Calculated properties

| formula | system | theory | remark | equilibrium trap charge state with the Fermi level at Ev of Si0.75Ge0.25 [e] | stable charge state for the Fermi level at the Si0.75Ge0.25 conduction band minimum [e] |
|---|---|---|---|---|---|
| Te on Si's site near the interface of pseudomorphic Si0.75Ge0.25 on Si(001) | 2.0 Å into the Si from interface 1, at a site bonded to 4 Si | HSE | one site in one model; shallow levels aren't counted | 2 | 0.00 |
| Au on Si's site near the interface of SiO2 on Si0.75Ge0.25(001) strained to Si | 3.6 Å into the Si0.75Ge0.25 from interface 1 | TASK | one site in one model; shallow levels aren't counted | 0.00 | -1 |